DFT results

Compound & Case & Theory & TS partial charge on the reacting Sn atom (Hirshfeld partitioning) [e] & Post-reaction HOMO level of the slab relative to E$_{vac}$ (any gaseous by-product removed) [eV] & Lowest unoccupied energy level of the product slab with respect to vacuum, without any gaseous by-product [eV] & net change over the step in the simulation cell's out-of-plane dipole (positive outwards, initial surface to final surface, any gas-phase product removed) [e Å] \\
\hline
(0001)-oriented beta-Si$_{3}$N$_{4}$ with surface concentrations of 6.0 NH$_{2}$/nm2 and 6.0 NH/nm2 & reaction N-H* + Sn(iPr)(NMe2)3 → N-Sn(iPr)(NMe2)2* + HNMe2 (first ligand exchange), 1.50 nm² cell & r2SCAN+rVV10 & 0.63 & -4.32 & -0.69 & -0.07 \\